Computed values

DFT-r2SCAN predicts that RuPt3Ni2 [P3m1] (on the lattice of RuCo3Ni2) has a ⟨d_NN⟩ of 2.409 angstrom and a mean Pt-site bond distance (CN = 12) of 2.561 angstrom. DFT-r2SCAN predicts that Ga4CN2O [I-42m] (using the Al4CN2O cell parameters) has a ⟨d_NN⟩ of 1.900 angstrom and a mean Ga-site bond distance (CN = 4) of 1.915 angstrom.